## fluorine incorporated in place of oxygen in an amorphous In-Zn-O network (In-to-Zn ratio of 1 to 5), O site, original bond lengths 1.94 Å (Zn), 2.09 Å (In), 2.25 Å (In)
r2SCAN results
remark: a learned potential made the glass; not checked against measurements; one site in one model; may include the glass's own relaxation; in a larger cell the conduction band may take its electrons; includes a lasting rearrangement of the glass
(−/+) level's depth below the conduction band minimum: -1.35 eV

## clean (110) surface of NiAl, reaction Mo(CO)6 → Mo(CO)5* + CO*, 0.92 nm² periodic slab, gas held at 10 Pa
transition-state theory on rev-vdW-DF2//r²SCAN+rVV10 results
remark: this method missed its lab check on sticking probabilities
Arrhenius activation energy referenced to the adsorbed state at 250 °C: 0.02 eV
base-10 logarithm of the unimolecular rate constant from the adsorbed state in s⁻¹ at 250 °C: 12.6
log10 kr (reverse reaction, kr in s⁻¹) at 250 °C: 1.7
log10 of the forward turnover frequency in s⁻¹ at 250 °C, neglecting the reverse reaction: 1.8

## hexagonal La2O3 (P-3m1), vacancy of O, charge -2, spin 1, on the O site with 4 La at a mean 2.39 Å, about C3v symmetry
r²SCAN on HSE06 geometries results
integrated spin density summed over all La sites: 1.24 electrons
integrated spin density summed over all O sites: 0.76 electrons

## CH₃C(C)CH* dissociation to CH₂C(C)CH* + H* at the (101̄5) surface of ruthenium
rev-vdW-DF2 results
stretched C-H bond length in the TS geometry (bond breaking): 1.50 Å
imaginary frequency of the transition state (magnitude, rigid slab): 750 cm-1
net Bader charge of the adsorbate at the transition state: -0.87 e
ΔZPE‡ (forward): -0.15 eV